Relaxed structures from a DFT study of these cases:
- HfCl4 adsorbed on a full inhibitor layer of 1,2-ethanedithiol (bound by ethanedithiol + OH* → C2H5S2* + H2O; 3.3 per nm²) on amorphous HfO2 with 6.7 OH per nm²
- the reaction [C2H5S2]* + HfCl4 → Cl* + [C2H5S2]HfCl3 at a full inhibitor layer of 1,2-ethanedithiol (bound by ethanedithiol + OH* → C2H5S2* + H2O; 3.3 per nm²) on amorphous HfO2 with 6.7 OH per nm²
- the reaction HfCl4 → HfCl3* + Cl* at a full inhibitor layer of 1,2-ethanedithiol (bound by ethanedithiol + OH* → C2H5S2* + H2O; 3.3 per nm²) on amorphous HfO2 with 6.7 OH per nm²
- the reaction O-H* + HfCl4 → O-HfCl3* + HCl at a full inhibitor layer of 1,2-ethanedithiol (bound by ethanedithiol + OH* → C2H5S2* + H2O; 3.3 per nm²) on amorphous HfO2 with 6.7 OH per nm²
- HfCl4 adsorbed on a full inhibitor layer of 1,2-ethanedithiol (bound by ethanedithiol + OH* → C2H5S2* + H2O; 3.3 per nm²), less one molecule per cell, on amorphous HfO2 with 6.7 OH per nm²
- the reaction HfCl4 → HfCl3* + Cl* at a full inhibitor layer of 1,2-ethanedithiol (bound by ethanedithiol + OH* → C2H5S2* + H2O; 3.3 per nm²), less one molecule per cell, on amorphous HfO2 with 6.7 OH per nm²
- the reaction O-H* + HfCl4 → O-HfCl3* + HCl at a full inhibitor layer of 1,2-ethanedithiol (bound by ethanedithiol + OH* → C2H5S2* + H2O; 3.3 per nm²), less one molecule per cell, on amorphous HfO2 with 6.7 OH per nm²
- the reaction [C2H4S2]H* + HfCl4 → [C2H4S2]HfCl3* + HCl at a full inhibitor layer of 1,2-ethanedithiol (bound by ethanedithiol + OH* → C2H5S2* + H2O; 3.3 per nm²), less one molecule per cell, on amorphous HfO2 with 6.7 OH per nm²

They can include metastable forms and reference structures, such as a clean host or a free molecule. Learned potentials proposed many of the starting structures, and made any amorphous part.

A slab (C6ClH25Hf28O59S6), relaxed in r2SCAN+rVV10 with the first 49 atoms held:
125
Lattice="11.0452 0 0 -0.3012 10.8186 0 0 0 30" pbc="T T F"
H 3.936 6.808 6
O 4.147 7.473 6.655
H 0.503 1.544 7.021
H 2.618 3.776 7.005
O 1.034 0.885 7.479
O 1.971 3.436 7.627
H 6.892 8.544 7.691
O 1.544 9.102 7.87
O 9.528 8.735 8.066
Hf 3.057 7.979 8.209
H 4.377 10.627 8.22
O 2.018 6.307 8.3
O 4.565 9.685 8.312
O 6.901 8.257 8.61
Hf -0.088 9.996 8.559
O 10.165 4.413 8.75
Hf 2.333 1.742 8.914
O 4.261 1.958 8.916
Hf 1.026 4.792 8.981
H 6.879 6.044 8.958
O 9.872 0.572 9.287
O 6.962 5.309 9.578
O 7.571 2.533 9.751
Hf 8.725 8.243 9.782
O 1.72 0.124 9.932
Hf 5.617 9.168 10.042
O 1.548 3.061 10.13
Hf 8.717 4.309 10.109
O 3.958 7.954 10.117
Hf 5.618 2.347 10.356
O 9.403 6.454 10.389
O 10.53 9.066 10.431
O 5.564 0.263 10.567
Hf 8.797 1.012 10.78
O 7.66 9.826 10.836
O 0.983 5.385 10.872
O 5.046 4.194 10.951
O 6.887 7.56 10.973
O 9.74 2.813 11.216
Hf 6.206 5.764 11.69
O 1.466 8.172 11.661
Hf 0.733 10.249 11.7
Hf -0.152 6.857 11.828
Hf 0.517 3.438 11.92
O 7.726 4.499 11.956
O 4.279 2.079 12.061
O 6.846 1.814 12.203
Hf 3.387 7.977 12.179
O 5.192 9.052 12.168
O 10.013 0.184 12.231
O 1.033 1.506 12.349
O 4.178 6.128 12.351
O 10.282 5.038 12.6
O 2.813 10.17 12.576
Hf 5.173 0.3 12.699
Hf 3.981 3.945 12.754
O 9.409 8.106 12.798
Hf 7.374 8.729 12.772
O 2.049 4.12 13.154
O 6.784 6.887 13.45
Hf 7.479 3.098 13.6
O 5.781 4.418 13.607
O 6.677 10.459 13.578
O 0.451 9.902 13.718
O 0.412 6.831 13.921
Hf 10.814 1.068 13.982
O 8.873 1.767 14.172
O -0.02 3.15 14.197
O 2.985 8.076 14.263
H 5.714 4.91 14.495
O 4.399 0.093 14.633
O 3.859 2.865 14.583
Hf 10.257 5.116 14.589
Hf 10.138 8.586 14.742
O 8.285 4.708 14.781
Hf 2.223 10.035 14.76
O 6.406 1.892 14.91
O 7.928 8.713 14.895
O 1.612 1.244 15.044
Hf 1.907 3.363 15.099
Hf 7.954 0.271 15.256
O 3.253 5.263 15.323
Hf 7.494 6.649 15.318
O 9.629 10.514 15.316
Hf 1.881 6.801 15.408
O 9.519 6.799 15.615
O 0.795 4.989 15.838
O 0.919 8.596 15.842
Hf 4.654 1.634 15.934
O 5.907 5.556 15.887
O 3.043 3.111 16.947
Hf 4.449 4.874 16.942
S 5.996 10.455 17.141
S 8.594 1.945 17.21
H 6.53 3.013 17.205
O 5.543 3.085 17.218
H 6.714 8.505 17.248
H 1.1 1.152 17.328
O 7.041 7.567 17.253
S 2.854 10.662 17.319
H 0.549 10.278 17.732
H 2.731 2.822 17.844
Cl 2.885 6.82 17.752
C 1.493 0.324 17.917
H 8.118 4.807 17.877
H 6.461 7.053 17.89
H 8.712 10.784 18.522
C 8.345 0.826 18.622
C 6.906 0.355 18.717
C 8.154 5.074 18.937
H 6.243 1.188 18.961
H 8.341 6.144 19.019
S 5.412 5.698 19.164
C 1.473 0.655 19.396
H 8.615 1.362 19.537
H 6.652 3.619 19.452
H 6.483 10.402 19.481
S 9.617 4.185 19.578
C 6.869 4.671 19.639
H 0.453 0.911 19.693
H 3.659 1.548 19.714
S 2.452 2.125 19.86
H 1.508 10.637 20.007
H 6.976 4.805 20.716
H 9.74 4.923 20.696

A molecule (C2Cl3H5HfS2), relaxed in r2SCAN+rVV10:
13
C2Cl3H5HfS2
S 0.642 0.463 -1.543
C -0.586 -0.863 -1.294
C -1.434 -0.695 -0.053
S -0.412 -0.548 1.442
H -0.059 -1.819 -1.271
H -1.231 -0.861 -2.175
H -2.005 0.234 -0.084
H -2.126 -1.529 0.079
H 0.35 -1.636 1.227
Hf 1.377 1.394 0.579
Cl -0.148 2.828 1.612
Cl 2.8 0.199 2.005
Cl 2.831 2.832 -0.524

A slab (C6Cl4H26Hf29O60S6), relaxed in r2SCAN+rVV10 with the first 49 atoms held:
131
Lattice="11.0452 0 0 -0.3012 10.8186 0 0 0 30" pbc="T T F"
H 3.936 6.808 6
O 4.147 7.473 6.655
H 0.503 1.544 7.021
H 2.618 3.776 7.005
O 1.034 0.885 7.479
O 1.971 3.436 7.627
H 6.892 8.544 7.691
O 1.544 9.102 7.87
O 9.528 8.735 8.066
Hf 3.057 7.979 8.209
H 4.377 10.627 8.22
O 2.018 6.307 8.3
O 4.565 9.685 8.312
O 6.901 8.257 8.61
Hf -0.088 9.996 8.559
O 10.165 4.413 8.75
Hf 2.333 1.742 8.914
O 4.261 1.958 8.916
Hf 1.026 4.792 8.981
H 6.879 6.044 8.958
O 9.872 0.572 9.287
O 6.962 5.309 9.578
O 7.571 2.533 9.751
Hf 8.725 8.243 9.782
O 1.72 0.124 9.932
Hf 5.617 9.168 10.042
O 1.548 3.061 10.13
Hf 8.717 4.309 10.109
O 3.958 7.954 10.117
Hf 5.618 2.347 10.356
O 9.403 6.454 10.389
O 10.53 9.066 10.431
O 5.564 0.263 10.567
Hf 8.797 1.012 10.78
O 7.66 9.826 10.836
O 0.983 5.385 10.872
O 5.046 4.194 10.951
O 6.887 7.56 10.973
O 9.74 2.813 11.216
Hf 6.206 5.764 11.69
O 1.466 8.172 11.661
Hf 0.733 10.249 11.7
Hf -0.152 6.857 11.828
Hf 0.517 3.438 11.92
O 7.726 4.499 11.956
O 4.279 2.079 12.061
O 6.846 1.814 12.203
Hf 3.387 7.977 12.179
O 5.192 9.052 12.168
O 10.014 0.185 12.224
O 1.034 1.506 12.344
O 4.179 6.128 12.357
O 10.282 5.041 12.601
O 2.814 10.168 12.574
Hf 5.187 0.302 12.692
Hf 3.977 3.938 12.748
O 9.405 8.102 12.793
Hf 7.372 8.721 12.78
O 2.051 4.124 13.155
O 6.786 6.878 13.453
Hf 7.488 3.109 13.601
O 5.775 4.43 13.627
O 6.682 10.463 13.581
O 0.443 9.893 13.711
O 0.429 6.839 13.924
Hf 10.81 1.067 13.975
O 8.876 1.776 14.163
O -0.017 3.149 14.195
O 2.979 8.068 14.275
H 5.674 4.931 14.49
O 4.411 0.119 14.619
O 3.86 2.863 14.554
Hf 10.259 5.125 14.591
Hf 10.128 8.581 14.74
Hf 2.221 10.066 14.73
O 8.272 4.71 14.795
O 6.435 1.921 14.933
O 7.921 8.703 14.889
O 1.602 1.231 15.026
Hf 1.908 3.353 15.096
Hf 7.962 0.279 15.257
Hf 7.487 6.634 15.337
O 9.623 10.51 15.3
O 3.203 5.233 15.396
Hf 1.868 6.847 15.453
O 9.524 6.796 15.598
O 0.789 5 15.83
Hf 4.683 1.655 15.93
O 0.905 8.602 15.855
O 5.839 5.678 15.969
O 3.111 2.951 16.882
Hf 4.354 4.93 16.983
S 8.679 1.929 17.213
O 5.535 3.193 17.219
H 6.516 3.197 17.194
H 3.707 7.993 17.155
S 6.043 10.459 17.159
S 2.879 10.611 17.218
O 3.238 7.152 17.307
O 7.291 7.616 17.3
H 6.887 8.52 17.3
H 1.208 1.174 17.393
H 2.884 2.658 17.798
H 0.582 10.299 17.754
C 1.578 0.303 17.935
H 6.86 7.098 18.019
H 8.767 10.747 18.516
C 8.419 0.804 18.621
C 6.969 0.371 18.726
H 8.311 3.812 18.737
Cl 2.124 4.905 18.653
H 6.328 1.226 18.953
S 5.284 6.048 19.141
S 8.487 5.039 19.289
Cl 0.669 7.955 19.331
C 1.668 0.578 19.426
H 8.706 1.317 19.545
H 6.521 10.433 19.5
Hf 2.849 7.088 19.561
H 5.709 3.75 19.723
H 0.72 0.994 19.771
H 3.972 0.977 19.758
S 2.926 1.812 19.891
Cl 4.051 9.08 20.042
H 1.567 10.489 19.992
C 5.84 4.698 20.247
C 7.29 4.899 20.653
H 5.189 4.709 21.123
H 7.4 5.831 21.211
H 7.591 4.084 21.315
Cl 2.818 6.236 21.743

A slab (C6Cl4H26Hf29O60S6), relaxed in r2SCAN+rVV10 with the first 49 atoms held:
131
Lattice="11.0452 0 0 -0.3012 10.8186 0 0 0 30" pbc="T T F"
H 3.936 6.808 6
O 4.147 7.473 6.655
H 0.503 1.544 7.021
H 2.618 3.776 7.005
O 1.034 0.885 7.479
O 1.971 3.436 7.627
H 6.892 8.544 7.691
O 1.544 9.102 7.87
O 9.528 8.735 8.066
Hf 3.057 7.979 8.209
H 4.377 10.627 8.22
O 2.018 6.307 8.3
O 4.565 9.685 8.312
O 6.901 8.257 8.61
Hf -0.088 9.996 8.559
O 10.165 4.413 8.75
Hf 2.333 1.742 8.914
O 4.261 1.958 8.916
Hf 1.026 4.792 8.981
H 6.879 6.044 8.958
O 9.872 0.572 9.287
O 6.962 5.309 9.578
O 7.571 2.533 9.751
Hf 8.725 8.243 9.782
O 1.72 0.124 9.932
Hf 5.617 9.168 10.042
O 1.548 3.061 10.13
Hf 8.717 4.309 10.109
O 3.958 7.954 10.117
Hf 5.618 2.347 10.356
O 9.403 6.454 10.389
O 10.53 9.066 10.431
O 5.564 0.263 10.567
Hf 8.797 1.012 10.78
O 7.66 9.826 10.836
O 0.983 5.385 10.872
O 5.046 4.194 10.951
O 6.887 7.56 10.973
O 9.74 2.813 11.216
Hf 6.206 5.764 11.69
O 1.466 8.172 11.661
Hf 0.733 10.249 11.7
Hf -0.152 6.857 11.828
Hf 0.517 3.438 11.92
O 7.726 4.499 11.956
O 4.279 2.079 12.061
O 6.846 1.814 12.203
Hf 3.387 7.977 12.179
O 5.192 9.052 12.168
O 10.02 0.176 12.226
O 4.184 6.131 12.345
O 1.036 1.5 12.353
O 10.28 5.035 12.6
O 2.82 10.181 12.584
Hf 5.169 0.298 12.698
Hf 3.986 3.95 12.769
O 9.408 8.108 12.807
Hf 7.38 8.726 12.778
O 2.046 4.084 13.125
O 6.795 6.881 13.455
Hf 7.495 3.11 13.587
O 5.791 4.409 13.616
O 6.688 10.46 13.588
O 0.457 9.89 13.725
O 0.4 6.839 13.913
Hf 10.821 1.059 13.981
O 8.881 1.762 14.148
O -0.023 3.145 14.197
O 3.011 8.084 14.246
H 5.73 4.909 14.503
O 3.855 2.804 14.565
Hf 10.263 5.123 14.587
O 4.435 0.08 14.653
O 8.289 4.707 14.783
Hf 10.146 8.576 14.757
Hf 2.238 10.035 14.757
O 6.441 1.901 14.937
O 7.935 8.71 14.904
O 1.609 1.225 15.055
Hf 1.902 3.341 15.073
O 3.256 5.196 15.143
Hf 7.965 0.29 15.246
Hf 7.484 6.654 15.333
O 9.631 10.516 15.32
Hf 1.929 6.794 15.381
O 9.519 6.789 15.633
O 0.819 4.996 15.816
O 0.954 8.57 15.848
Hf 4.685 1.648 15.936
O 5.88 5.577 15.87
O 3.033 3.131 16.928
Hf 4.341 4.946 16.851
H 6.496 3.171 17.135
S 8.737 2.081 17.185
O 5.516 3.164 17.189
O 3.035 6.654 17.173
O 6.886 7.616 17.201
H 6.668 8.582 17.273
S 2.914 10.617 17.291
S 6.132 10.572 17.255
H 1.221 1.172 17.428
H 2.802 2.842 17.846
H 6.327 7.114 17.841
H 0.625 10.305 17.857
C 1.614 0.326 17.994
H 2.937 7.154 17.993
H 8.709 4.012 18.397
H 9.213 0.123 18.502
C 8.549 0.982 18.62
Cl 9.791 8.348 18.612
C 7.114 0.515 18.781
S 8.449 5.316 18.785
Cl 0.693 4.537 18.937
H 6.463 1.356 19.028
S 4.973 5.795 19.168
H 6.037 3.627 19.366
C 1.721 0.65 19.473
H 4.004 1.277 19.523
H 8.854 1.511 19.53
H 6.724 10.581 19.569
Hf 10.795 6.527 19.714
H 0.76 1.022 19.837
S 2.909 1.981 19.869
C 6.022 4.534 19.969
Cl 1.78 7.655 20.091
H 1.689 10.589 20.058
C 7.425 5.014 20.274
H 7.402 5.974 20.791
H 5.544 4.296 20.924
H 7.96 4.303 20.906
Cl 10.052 6.337 21.896

A slab (C6H26Hf28O60S6), relaxed in r2SCAN+rVV10 with the first 49 atoms held:
126
Lattice="11.0452 0 0 -0.3012 10.8186 0 0 0 27.5" pbc="T T F"
H 3.936 6.808 6
O 4.147 7.473 6.655
H 0.503 1.544 7.021
H 2.618 3.776 7.005
O 1.034 0.885 7.479
O 1.971 3.436 7.627
H 6.892 8.544 7.691
O 1.544 9.102 7.869
O 9.528 8.735 8.066
Hf 3.057 7.979 8.209
H 4.377 10.627 8.22
O 2.018 6.307 8.3
O 4.565 9.685 8.312
O 6.901 8.257 8.61
Hf -0.088 9.996 8.559
O 10.165 4.413 8.75
Hf 2.333 1.742 8.914
O 4.261 1.958 8.916
Hf 1.026 4.792 8.981
H 6.879 6.044 8.958
O 9.872 0.572 9.287
O 6.962 5.309 9.578
O 7.571 2.533 9.751
Hf 8.725 8.243 9.782
O 1.72 0.124 9.932
Hf 5.617 9.168 10.042
O 1.548 3.061 10.13
Hf 8.717 4.309 10.109
O 3.958 7.954 10.117
Hf 5.618 2.347 10.356
O 9.403 6.454 10.389
O 10.53 9.066 10.431
O 5.564 0.263 10.567
Hf 8.797 1.012 10.78
O 7.66 9.826 10.836
O 0.983 5.385 10.872
O 5.046 4.194 10.951
O 6.887 7.56 10.973
O 9.74 2.813 11.215
Hf 6.206 5.764 11.69
O 1.466 8.172 11.661
Hf 0.733 10.249 11.7
Hf -0.152 6.857 11.828
Hf 0.517 3.438 11.92
O 7.726 4.499 11.956
O 4.279 2.079 12.061
O 6.846 1.814 12.203
Hf 3.387 7.977 12.179
O 5.192 9.052 12.168
O 10.011 0.183 12.233
O 1.033 1.501 12.348
O 4.186 6.133 12.35
O 10.278 5.037 12.597
O 2.819 10.178 12.58
Hf 5.167 0.297 12.694
Hf 3.985 3.952 12.76
O 9.407 8.118 12.792
Hf 7.369 8.715 12.787
O 2.045 4.094 13.121
O 6.819 6.87 13.472
Hf 7.489 3.107 13.6
O 5.789 4.41 13.608
O 6.67 10.457 13.591
O 0.463 9.899 13.717
O 0.413 6.838 13.902
Hf 10.814 1.063 13.976
O 8.873 1.761 14.199
O -0.03 3.148 14.189
O 2.998 8.091 14.255
H 5.719 4.932 14.489
O 4.408 0.111 14.644
O 3.852 2.835 14.571
Hf 10.257 5.128 14.583
Hf 10.144 8.584 14.726
O 8.292 4.696 14.798
Hf 2.233 10.046 14.753
O 7.928 8.717 14.912
O 1.607 1.235 15.043
O 6.436 1.919 14.962
Hf 1.893 3.36 15.066
O 3.22 5.216 15.158
Hf 7.961 0.257 15.257
O 9.635 10.504 15.299
Hf 7.496 6.645 15.385
Hf 1.9 6.808 15.392
O 9.534 6.813 15.587
O 0.796 4.992 15.834
O 5.831 5.607 15.824
O 0.939 8.591 15.848
Hf 4.671 1.666 15.936
Hf 4.331 4.976 16.847
O 2.998 3.168 16.931
S 5.945 10.514 17.137
O 5.483 3.188 17.216
H 6.455 3.218 17.164
O 3.015 6.673 17.193
O 6.902 7.674 17.227
H 6.544 8.602 17.182
H 1.093 1.164 17.32
S 8.732 1.776 17.314
S 2.843 10.673 17.34
H 0.524 10.294 17.72
H 2.68 2.889 17.824
H 6.317 7.156 17.844
C 1.474 0.334 17.914
H 8.508 3.933 17.919
H 3.028 7.281 17.938
S 8.525 5.295 18.072
H 8.61 10.565 18.607
C 6.848 0.347 18.738
C 8.33 0.669 18.699
H 6.267 1.246 18.954
S 5.054 5.902 19.116
C 1.443 0.667 19.392
H 6.268 3.831 19.427
H 6.317 10.411 19.494
H 8.618 1.151 19.639
H 3.636 1.553 19.611
H 0.424 0.936 19.68
C 7.76 5.368 19.725
S 2.442 2.122 19.861
C 6.344 4.832 19.853
H 7.799 6.42 20.012
H 1.461 10.644 20.008
H 8.42 4.82 20.403
H 6.1 4.763 20.916

A slab (C6Cl3H25Hf29O60S6), relaxed in r2SCAN+rVV10 with the first 49 atoms held:
129
Lattice="11.0452 0 0 -0.3012 10.8186 0 0 0 30" pbc="T T F"
H 3.936 6.808 6
O 4.147 7.473 6.655
H 0.503 1.544 7.021
H 2.618 3.776 7.005
O 1.034 0.885 7.479
O 1.971 3.436 7.627
H 6.892 8.544 7.691
O 1.544 9.102 7.87
O 9.528 8.735 8.066
Hf 3.057 7.979 8.209
H 4.377 10.627 8.22
O 2.018 6.307 8.3
O 4.565 9.685 8.312
O 6.901 8.257 8.61
Hf -0.088 9.996 8.559
O 10.165 4.413 8.75
Hf 2.333 1.742 8.914
O 4.261 1.958 8.916
Hf 1.026 4.792 8.981
H 6.879 6.044 8.958
O 9.872 0.572 9.287
O 6.962 5.309 9.578
O 7.571 2.533 9.751
Hf 8.725 8.243 9.782
O 1.72 0.124 9.932
Hf 5.617 9.168 10.042
O 1.548 3.061 10.13
Hf 8.717 4.309 10.109
O 3.958 7.954 10.117
Hf 5.618 2.347 10.356
O 9.403 6.454 10.389
O 10.53 9.066 10.431
O 5.564 0.263 10.567
Hf 8.797 1.012 10.78
O 7.66 9.826 10.836
O 0.983 5.385 10.872
O 5.046 4.194 10.951
O 6.887 7.56 10.973
O 9.74 2.813 11.216
Hf 6.206 5.764 11.69
O 1.466 8.172 11.661
Hf 0.733 10.249 11.7
Hf -0.152 6.857 11.828
Hf 0.517 3.438 11.92
O 7.726 4.499 11.956
O 4.279 2.079 12.061
O 6.846 1.814 12.203
Hf 3.387 7.977 12.179
O 5.192 9.052 12.168
O 10.004 0.178 12.233
O 1.025 1.498 12.344
O 4.187 6.13 12.346
O 10.283 5.038 12.605
O 2.819 10.172 12.575
Hf 5.174 0.298 12.695
Hf 3.986 3.954 12.766
O 9.413 8.105 12.799
Hf 7.377 8.729 12.774
O 2.05 4.074 13.125
O 6.803 6.883 13.447
Hf 7.497 3.103 13.598
O 5.794 4.417 13.62
O 6.678 10.46 13.588
O 0.456 9.9 13.713
O 0.426 6.827 13.919
Hf 10.809 1.059 13.976
O 8.874 1.761 14.185
O -0.029 3.146 14.195
O 3.008 8.081 14.267
H 5.722 4.942 14.478
O 4.417 0.11 14.635
O 3.864 2.835 14.586
Hf 10.277 5.125 14.595
Hf 10.154 8.579 14.739
Hf 2.237 10.038 14.741
O 8.293 4.713 14.786
O 7.936 8.71 14.892
O 1.605 1.239 15.03
O 6.437 1.912 14.952
Hf 1.896 3.334 15.07
O 3.26 5.237 15.119
Hf 7.963 0.259 15.266
Hf 7.518 6.65 15.321
O 9.635 10.504 15.31
Hf 1.908 6.812 15.434
O 9.546 6.8 15.611
O 0.827 4.985 15.837
O 0.949 8.599 15.826
Hf 4.69 1.651 15.94
O 5.867 5.664 15.889
Hf 4.318 4.974 16.801
O 2.997 3.172 16.94
O 5.477 3.204 17.215
H 6.455 3.218 17.205
S 5.994 10.447 17.155
H 1.157 1.229 17.327
S 8.663 1.872 17.261
O 2.93 6.596 17.31
O 7.203 7.613 17.276
H 6.793 8.518 17.259
S 2.84 10.652 17.276
H 0.513 10.358 17.684
H 2.758 2.855 17.85
C 1.501 0.363 17.891
H 6.717 7.086 17.948
H 8.695 10.67 18.549
C 6.906 0.338 18.735
C 8.366 0.74 18.655
H 8.225 3.784 18.69
H 6.282 1.208 18.956
Cl 0.439 7.83 18.985
S 8.358 5.059 19.139
S 5.106 5.998 19.053
Hf 2.656 7.069 19.225
C 1.514 0.652 19.379
H 6.428 10.402 19.505
H 3.795 1.212 19.595
H 8.654 1.238 19.586
H 0.539 1.04 19.681
H 5.633 3.757 19.706
S 2.701 1.949 19.865
H 1.429 10.579 19.966
C 5.752 4.725 20.195
Cl 3.628 8.887 20.365
C 7.207 4.985 20.546
Cl 2.15 5.314 20.683
H 7.311 5.952 21.04
H 5.126 4.746 21.089
H 7.547 4.219 21.246

A slab (C6Cl4H26Hf29O60S6), relaxed in r2SCAN+rVV10 with the first 49 atoms held:
131
Lattice="11.0452 0 0 -0.3012 10.8186 0 0 0 30" pbc="T T F"
H 3.936 6.808 6
O 4.147 7.473 6.655
H 0.503 1.544 7.021
H 2.618 3.776 7.005
O 1.034 0.885 7.479
O 1.971 3.436 7.627
H 6.892 8.544 7.691
O 1.544 9.102 7.87
O 9.528 8.735 8.066
Hf 3.057 7.979 8.209
H 4.377 10.627 8.22
O 2.018 6.307 8.3
O 4.565 9.685 8.312
O 6.901 8.257 8.61
Hf -0.088 9.996 8.559
O 10.165 4.413 8.75
Hf 2.333 1.742 8.914
O 4.261 1.958 8.916
Hf 1.026 4.792 8.981
H 6.879 6.044 8.958
O 9.872 0.572 9.287
O 6.962 5.309 9.578
O 7.571 2.533 9.751
Hf 8.725 8.243 9.782
O 1.72 0.124 9.932
Hf 5.617 9.168 10.042
O 1.548 3.061 10.13
Hf 8.717 4.309 10.109
O 3.958 7.954 10.117
Hf 5.618 2.347 10.356
O 9.403 6.454 10.389
O 10.53 9.066 10.431
O 5.564 0.263 10.567
Hf 8.797 1.012 10.78
O 7.66 9.826 10.836
O 0.983 5.385 10.872
O 5.046 4.194 10.951
O 6.887 7.56 10.973
O 9.74 2.813 11.216
Hf 6.206 5.764 11.69
O 1.466 8.172 11.661
Hf 0.733 10.249 11.7
Hf -0.152 6.857 11.828
Hf 0.517 3.438 11.92
O 7.726 4.499 11.956
O 4.279 2.079 12.061
O 6.846 1.814 12.203
Hf 3.387 7.977 12.179
O 5.192 9.052 12.168
O 10.008 0.181 12.197
O 1.041 1.497 12.322
O 4.147 6.121 12.379
O 10.285 5.063 12.604
O 2.813 10.195 12.554
Hf 5.214 0.295 12.687
Hf 3.964 3.922 12.746
Hf 7.414 8.715 12.797
O 9.458 8.075 12.875
O 2.045 4.082 13.209
O 6.786 6.879 13.446
Hf 7.467 3.114 13.582
O 5.769 4.422 13.556
O 6.693 10.451 13.589
O 0.423 9.916 13.702
Hf 10.773 1.068 13.921
O 8.86 1.79 14.119
O -0.029 3.145 14.099
O 0.516 6.728 14.09
O 3.075 8.184 14.273
H 5.694 4.922 14.454
O 4.409 0.24 14.595
Hf 10.216 5.078 14.595
O 3.88 3.048 14.717
O 8.255 4.717 14.734
Hf 2.234 10.162 14.684
O 6.427 1.939 14.921
Hf 10.123 8.628 14.908
O 7.912 8.671 14.903
O 1.592 1.26 15.031
Hf 1.816 3.292 15.154
O 9.58 10.559 15.215
Hf 7.939 0.329 15.277
Hf 7.46 6.632 15.336
Hf 1.96 7.076 15.498
O 2.782 5.203 15.624
O 9.498 6.727 15.61
O 5.75 5.591 15.754
O 1 8.827 15.81
Hf 4.713 1.685 15.992
O 0.297 4.444 16.237
Hf 4.324 4.861 16.837
O 3.053 2.98 17.014
S 8.727 2.052 17.075
O 5.588 3.192 17.235
H 6.573 3.191 17.183
S 2.961 10.632 17.213
O 0.872 6.723 17.34
O 7.062 7.595 17.269
H 6.438 8.352 17.269
S 6.106 10.63 17.264
S 3.993 7.348 17.371
H 1.308 1.196 17.629
H 7.935 7.998 17.562
H 0.522 7.576 17.671
Cl 9.692 8.824 17.681
H 0.668 10.298 17.753
H 2.788 2.649 17.893
C 1.694 0.253 18.015
Hf 10.741 5.201 18.05
Cl 8.382 5.197 18.216
C 8.479 1.142 18.624
H 9.159 0.29 18.651
C 7.042 0.676 18.766
H 6.377 1.523 18.941
Cl 0.56 3.293 19.148
H 2.324 7.356 19.128
C 3.394 7.553 19.071
H 3.574 8.599 19.332
C 1.862 0.295 19.522
H 8.718 1.806 19.46
H 4.186 0.768 19.623
S 4.063 4.884 19.583
H 6.635 10.786 19.592
H 2.721 4.729 19.685
H 1.797 10.126 19.922
H 0.935 0.629 19.991
C 4.155 6.654 20.02
H 5.225 6.873 20.012
S 3.139 1.464 20.103
Cl 0.039 6.373 20.147
H 3.784 6.749 21.042

A slab (C6H26Hf28O60S6), relaxed in r2SCAN+rVV10 with the first 49 atoms held:
126
Lattice="11.0452 0 0 -0.3012 10.8186 0 0 0 27.5" pbc="T T F"
H 3.936 6.808 6
O 4.147 7.473 6.655
H 0.503 1.544 7.021
H 2.618 3.776 7.005
O 1.034 0.885 7.479
O 1.971 3.436 7.627
H 6.892 8.544 7.691
O 1.544 9.102 7.869
O 9.528 8.735 8.066
Hf 3.057 7.979 8.209
H 4.377 10.627 8.22
O 2.018 6.307 8.3
O 4.565 9.685 8.312
O 6.901 8.257 8.61
Hf -0.088 9.996 8.559
O 10.165 4.413 8.75
Hf 2.333 1.742 8.914
O 4.261 1.958 8.916
Hf 1.026 4.792 8.981
H 6.879 6.044 8.958
O 9.872 0.572 9.287
O 6.962 5.309 9.578
O 7.571 2.533 9.751
Hf 8.725 8.243 9.782
O 1.72 0.124 9.932
Hf 5.617 9.168 10.042
O 1.548 3.061 10.13
Hf 8.717 4.309 10.109
O 3.958 7.954 10.117
Hf 5.618 2.347 10.356
O 9.403 6.454 10.389
O 10.53 9.066 10.431
O 5.564 0.263 10.567
Hf 8.797 1.012 10.78
O 7.66 9.826 10.836
O 0.983 5.385 10.872
O 5.046 4.194 10.951
O 6.887 7.56 10.973
O 9.74 2.813 11.215
Hf 6.206 5.764 11.69
O 1.466 8.172 11.661
Hf 0.733 10.249 11.7
Hf -0.152 6.857 11.828
Hf 0.517 3.438 11.92
O 7.726 4.499 11.956
O 4.279 2.079 12.061
O 6.846 1.814 12.203
Hf 3.387 7.977 12.179
O 5.192 9.052 12.168
O 10.012 0.183 12.232
O 1.035 1.5 12.35
O 4.187 6.134 12.349
O 10.275 5.037 12.595
O 2.823 10.178 12.582
Hf 5.162 0.298 12.696
Hf 3.986 3.953 12.76
O 9.407 8.118 12.791
Hf 7.368 8.717 12.784
O 2.046 4.095 13.117
O 6.823 6.871 13.47
Hf 7.484 3.107 13.603
O 5.788 4.413 13.61
O 6.668 10.459 13.592
O 0.466 9.901 13.719
O 0.414 6.832 13.9
Hf 10.813 1.064 13.976
O 8.869 1.76 14.201
O -0.032 3.148 14.183
O 3 8.089 14.255
H 5.718 4.938 14.49
O 3.853 2.828 14.561
Hf 10.256 5.125 14.582
O 4.407 0.115 14.653
Hf 10.143 8.585 14.724
O 8.291 4.697 14.799
Hf 2.239 10.038 14.759
O 7.926 8.719 14.91
O 6.433 1.921 14.97
O 1.599 1.239 15.054
Hf 1.897 3.354 15.059
O 3.224 5.214 15.153
Hf 7.954 0.259 15.256
O 9.63 10.504 15.296
Hf 7.495 6.65 15.382
Hf 1.9 6.8 15.386
O 9.533 6.814 15.584
O 0.796 4.983 15.835
O 5.827 5.618 15.823
O 0.936 8.578 15.841
Hf 4.657 1.671 15.948
Hf 4.331 4.98 16.848
O 3.02 3.154 16.917
H 0.805 0.575 17.15
H 6.464 3.246 17.125
O 5.495 3.203 17.2
O 3.001 6.665 17.196
O 6.907 7.686 17.222
H 6.553 8.614 17.185
S 5.947 10.544 17.157
S 8.772 1.774 17.323
S 2.818 10.632 17.347
H 2.536 2.886 17.743
H 6.326 7.168 17.844
C 1.377 0.022 17.895
H 8.498 3.93 17.922
H 3.028 7.282 17.933
H 0.685 9.821 17.908
S 8.531 5.293 18.077
H 0.072 2.57 18.486
H 8.614 10.57 18.629
C 8.349 0.684 18.715
C 6.862 0.388 18.751
H 6.292 1.296 18.957
S 5.071 5.925 19.103
C 1.206 0.64 19.271
S 1.158 2.464 19.293
H 6.265 3.846 19.431
H 6.317 10.463 19.514
H 0.269 0.296 19.713
H 8.643 1.169 19.65
C 7.769 5.37 19.731
H 2.015 0.358 19.947
C 6.347 4.848 19.853
H 7.819 6.421 20.021
H 8.422 4.811 20.407
H 6.097 4.786 20.915
